Simulation summary

Crystal & Symmetry & System & Theory & Electron affinity [eV] \\
\hline
GaInSc3N5(010) surface & #44 & film 6.8 angstroms in thickness & r2SCAN meta-GGA & 2.85 \\